Simulation summary

At the RPBE//rev-vdW-DF2 level, the reaction MoCp2* → Mo(cyclo[CCHCHCHCH])(Cp)* + H* on Mo(321) shows a forward barrier E$_a$,fwd, referenced to the adsorbed reactant of 0.53 eV.

At the r2SCAN meta-GGA level, silicon carbide (P6$_3$mc, No. 186) (4H, compression ∥ [10$\bar{1}$0], uniaxial stress condition) shows a length of the most stretched Si–C bond at 0% compressive strain of 1.882 Å, a length of the most stretched Si–C bond at 0.8% compressive strain of 1.880 Å, a length of the most stretched Si–C bond at 2% compressive strain of 1.876 Å, a length of the most stretched Si–C bond at 4% compressive strain of 1.871 Å, a length of the most stretched Si–C bond at 6% compressive strain of 1.865 Å and a length of the most stretched Si–C bond at 8% compressive strain of 1.863 Å.

According to r2SCAN meta-GGA, one C atom captured by the Pt monovacancy in platinum dialuminide (Fm$\bar{3}$m, No. 225) (C uptake from CH$_4$ with H$_2$ evolution, at a site bordered by 8 Al, counting the cost of creating the vacancy by moving one Pt to its elemental phase) (remark: not checked against measurements) has a solution energy without ZPE correction of 5.22 eV and a dissolution energy including zero-point vibrational energy of 4.58 eV.

At the r2SCAN with HSE06 band edges level, Zn on the Al site ($\mathrm{Zn_{Al}}$) in CuAu-ordered GaAlAs$_2$ (chemically ordered alloy, growth conditions giving the lowest formation energy, Δμ(Zn) = -0.22 eV, Δμ(Al) = -1.03 eV with respect to elemental Zn and Al) (remark: not checked against measurements) shows an E$_f$(q = -1, E$_F$ = E$_{VBM}$) of 0.82 eV and a defect formation energy at mid-gap of -0.10 eV.